Q: What does HSE06 give for the F-Sr pair (F$_{\mathrm{O}}$–Sr$_{\mathrm{Hf}}$) in ferroelectric orthorhombic HfO$_{2}$ (charge 0, spin 1/2, on the O site with 3 Hf at a mean 2.10 Å, about C1 symmetry, nucleus: O with 1 O at 2.07 Å, 2 Hf at 2.08 Å and 1 Sr at 2.33 Å, with the most spin) (remark: this charge is never the stable one; the electron may be partly the host's own)?
A: The smallest-magnitude principal value of the ¹⁷O hyperfine tensor is 40.1 MHz, the oxygen-17 hyperfine interaction tensor eigenvalue with the middle absolute value is 41.1 MHz, the ¹⁷O HFC principal value A$_{ii}$ (greatest in magnitude) is -249 MHz and the core contribution to the ¹⁷O Fermi contact term is 82.7 MHz.

Task: estimate the HSE06 result for Bi substituting for Al in α-Al$_{2}$O$_{3}$ (No. 167) (charge +1, spin 1/2, about C3 symmetry, nucleus: O with 4 Al at 1.83 to 2.00 Å, 4.2 Å from the atom with the most spin, mean of 3 alike).
Answer: smallest-magnitude principal value of the ¹⁷O hyperfine tensor -3.54 MHz, oxygen-17 hyperfine interaction tensor eigenvalue with the middle absolute value -3.61 MHz, ¹⁷O HFC principal value A$_{ii}$ (greatest in magnitude) -9.52 MHz and core contribution to the ¹⁷O Fermi contact term 1.47 MHz